Simulation summary

[r2SCAN on r2SCAN+rVV10 geometries] unsupported (-101) nanosheet comprising 8 cationic layers of m-Hf₀.₅Zr₀.₅O₂ (P21/c), Hf and Zr in alternate planes, with 1 H2O taken up on each face per 35 Å² cell (remark: not checked against measurements): energy relative to the bulk monoclinic (P21/c) phase and free H2O at 0 K = 192.9 meV per cation
[LDA on r2SCAN+rVV10 geometries] vacuum-separated ZrO₂ (101) slab containing 8 cation planes and constructed from the tetragonal structure (space group P42/nmc), indexed on a 3.6 × 3.6 × 5.2 Å cell, with 4 H2O taken up on each face per 45 Å² cell (remark: not checked against measurements): energy relative to the bulk monoclinic (P21/c) phase and free H2O at 0 K = -59.1 meV per cation, energy of the crystal that it was cut from relative to the bulk monoclinic (P21/c) phase = 54.7 meV per cation
[r2SCAN+rVV10] vacuum-separated HfO₂ (100) slab containing 8 cation planes and constructed from the tetragonal structure (space group P42/nmc), indexed on a 3.6 × 3.6 × 5.2 Å cell, with 4 H2O taken up on each face per 37 Å² cell (remark: not checked against measurements; it may have no barrier to the lower form; only metastable): energy relative to the bulk monoclinic (P21/c) phase and free H2O at 0 K = -20.2 meV per cation, energy above the lowest structure found for this film = 16 meV per cation